According to RPBE//rev-vdW-DF2, the reaction IrCp(CO)2* → IrCp(CO)* + CO* on Al/Ir-terminated IrAl(110) has an activation barrier relative to the adsorbed reactant of 0.19 eV and a transition-state energy relative to the gas-phase reactant of -1.05 eV.
According to optB88-vdW//rev-vdW-DF2, the elementary step CHCHO* + * → CCHO* + H* on Mo(321) (remark: the same calculation in rev-vdW-DF2 missed its lab check) has an activation barrier relative to the adsorbed reactant of 0.47 eV.
At the RPBE//rev-vdW-DF2 level, the elementary step CH3C(C)CH* + * → CH3C(C)C* + H* on Ru(0001) shows an activation barrier relative to the adsorbed reactant of 0.70 eV.
According to rev-vdW-DF2, the reaction SiH3OH* → SiH2OH* + H* on Ru/Si-terminated CsCl-type RuSi(110) (remark: this method missed its lab check; it probably has a faster way to split) has an activation barrier relative to the adsorbed reactant of 0.34 eV and a transition-state energy relative to the gas-phase reactant of -1.42 eV.
According to optB88-vdW//rev-vdW-DF2, the reaction CHCHC* → CCHC* + H* on Ir(211) (remark: the same calculation in rev-vdW-DF2 missed its lab check) has an activation barrier relative to the adsorbed reactant of 1.31 eV.
At the rev-vdW-DF2 level, the reaction SiH2F* → SiHF* + H* on Si-terminated C54-TiSi2(111) (remark: this method missed its lab check) shows an activation barrier relative to the adsorbed reactant of 0.20 eV.
According to RPBE//rev-vdW-DF2, the reaction cyclo[CH2CH2CH2CH2CH]* → cyclo[CH2CH2CH2CHCH]* + H* on Si-terminated hexagonal MoSi2(10-11) has an activation barrier relative to the adsorbed reactant of 1.62 eV.
According to rev-vdW-DF2, the reaction CH3C(CH3)NC(CH3)(O)O* → CH3C(CH3)NC(CH3)O* + O* on Cu(111) (remark: this method missed its lab check) has an activation barrier relative to the adsorbed reactant of 0.28 eV.
At the rev-vdW-DF2 level, the surface dissociation step CH3NH* + * → CH2NH* + H* on Al/Co-terminated CoAl(110) (remark: this method missed its lab check) shows an activation barrier relative to the adsorbed reactant of 0.45 eV.
According to optB88-vdW//rev-vdW-DF2, the reaction Al(N(CH3)2)2(MeCp)* → Al(N(CH3)2)2* + (MeCp)* on Al/Sc-terminated Al3Sc(111) (remark: the same calculation in rev-vdW-DF2 missed its lab check) has an activation barrier relative to the adsorbed reactant of 0.38 eV and a transition-state energy relative to the gas-phase reactant of -1.92 eV.
According to RPBE//rev-vdW-DF2, the reaction Mo(N(CH3)2)3(NH2)* → Mo(N(CH3)2)2(NH2)* + N(CH3)2* on Mo/N-terminated β-Mo2N(001) (remark: the barrier may be too low, as DFT didn't follow the whole path) has an activation barrier relative to the adsorbed reactant of 0.95 eV.
According to r2SCAN+rVV10//rev-vdW-DF2, CH3CH(CH3)NC(CH3)N(a) → CH3CH(CH3)NCCH3(a) + N(a) on the Al-terminated (001) face of θ-CuAl2 (remark: the same calculation in rev-vdW-DF2 missed its lab check) has an activation barrier relative to the adsorbed reactant of 1.15 eV.
According to r2SCAN+rVV10//rev-vdW-DF2, the surface dissociation step HCHO* + * → HCO* + H* on Hf/N-terminated HfN(100) (remark: the same calculation in rev-vdW-DF2 missed its lab check; the program warned about an electronic state) has an activation barrier relative to the adsorbed reactant of 1.13 eV and a transition-state energy relative to the gas-phase reactant of -1.75 eV.
At the optB88-vdW//rev-vdW-DF2 level, the reaction SiH2OC(CH3)(CHC(CH3)(O))* → acac* + SiH2* on Si-terminated MnP-type RhSi(011) (axes b < a < c) (acac: acetylacetonate) (remark: the same calculation in rev-vdW-DF2 missed its lab check) shows an activation barrier relative to the adsorbed reactant of 1.13 eV.
According to RPBE//rev-vdW-DF2, the elementary step CNC(CH3)(O)NC* + * → CNC(CH3)NC* + O* on Ni(111) has an activation barrier relative to the adsorbed reactant of 0.39 eV.
According to optB88-vdW//rev-vdW-DF2, the reaction cyclo[C(CCH2)CCHCHCH]* → cyclo[C(C)CCHCHCH]* + CH2* on Ni/Si-terminated NiSi(111) (remark: the same calculation in rev-vdW-DF2 missed its lab check; the barrier may be too low, as DFT didn't follow the whole path) has an activation barrier relative to the adsorbed reactant of 1.48 eV.
At the rev-vdW-DF2 level, the reaction CH2NH* → CH2N* + H* on Al/Rh-terminated RhAl(110) (remark: this method missed its lab check) shows an activation barrier relative to the adsorbed reactant of 0.82 eV and a transition-state energy relative to the gas-phase reactant of -0.55 eV.
According to rev-vdW-DF2, the reaction Ni(CH3CH(CH3)NC(CH2)NCH(CH3)CH3)(iPr-amd)* → Ni(iPr-amd)* + CH3CH(CH3)NC(CH2)NCH(CH3)CH3* on Si-terminated NiSi2(111) (iPr-amd: N,N'-diisopropylacetamidinate) (remark: this method missed its lab check; close to its periodic image, so may depend on the cell's size) has an activation barrier relative to the adsorbed reactant of 0.15 eV.
According to r2SCAN+rVV10//rev-vdW-DF2, the reaction ring-C6* → chain-C6* on Rh(111) (chain-C6: a chain of bare carbon atoms, ring-C6: a ring of bare carbon atoms) (remark: the same calculation in rev-vdW-DF2 missed its lab check; the slab's lower magnetic state isn't used) has an activation barrier relative to the adsorbed reactant of 1.17 eV.
According to r2SCAN+rVV10//rev-vdW-DF2, the reaction N2H4* → 2 NH2* on N-terminated ε-TaN(10-11) (remark: the same calculation in rev-vdW-DF2 missed its lab check) has an activation barrier relative to the adsorbed reactant of 0.33 eV and a transition-state energy relative to the gas-phase reactant of -1.90 eV.
At the rev-vdW-DF2 level, the CHCHCCHCHC* fragmentation step giving CHCCHCHC* + CH* on an Co(0001) slab (remark: this method missed its lab check) shows an activation barrier relative to the adsorbed reactant of 0.91 eV.
At the RPBE//rev-vdW-DF2 level, the surface dissociation step AlHCl* + * → AlCl* + H* on Al/Ni-terminated NiAl(110) shows an activation barrier relative to the adsorbed reactant of 0.07 eV.
According to optB88-vdW//rev-vdW-DF2, PtF4* dissociation to PtF3* + F* on Si-terminated PtSi(011) (cell axes ordered b < a < c) (remark: the same calculation in rev-vdW-DF2 missed its lab check; further bonds break past the saddle) has an activation barrier relative to the adsorbed reactant of 0.05 eV.
According to rev-vdW-DF2, cyclo[CH(CH2CH3)CH2CH2CH2CH2]* to cyclo[C(CH2CH3)CH2CH2CH2CH2]* + H* over Ni-terminated δ-Ni2Si(100) (axes b < a < c) (remark: this method missed its lab check) has an activation barrier relative to the adsorbed reactant of 0.89 eV and a transition-state energy relative to the gas-phase reactant of 0.00 eV.
At the rev-vdW-DF2 level, I atom transfer from adsorbed SiH3I to the Si-terminated TaSi2(10-12) surface, leaving SiH3* (remark: this method missed its lab check; it probably has a faster way to split; the saddle is mainly another motion than the bond's breaking) shows an activation barrier relative to the adsorbed reactant of 0.13 eV and a transition-state energy relative to the gas-phase reactant of -0.29 eV.
According to RPBE//rev-vdW-DF2, decomposition of adsorbed Ti(HCl)(NH)Cl2 to adsorbed Ti(NH)Cl2 and adsorbed HCl on N/Ti-terminated TiN(100) (remark: freeing the products takes more than this barrier; a reactant or product has no intact minimum; the top lies below the separated reactants or products) has an activation barrier relative to the adsorbed reactant of -0.07 eV.
According to r2SCAN+rVV10//rev-vdW-DF2, the dissociation of adsorbed CH2OH into adsorbed CH2 and OH on the Si-terminated Mo5Si3(110) surface (remark: the same calculation in rev-vdW-DF2 missed its lab check) has an activation barrier relative to the adsorbed reactant of 0.44 eV.
According to optB88-vdW//rev-vdW-DF2, the formation of Al* and H* from AlH* on an Al3Ti(110) slab with Al termination (remark: the same calculation in rev-vdW-DF2 missed its lab check) has an activation barrier relative to the adsorbed reactant of 0.64 eV.
At the rev-vdW-DF2 level, B–Cl bond cleavage in adsorbed BCl on W(110), leaving B* and Cl* (remark: this method missed its lab check) shows an activation barrier relative to the adsorbed reactant of 0.54 eV.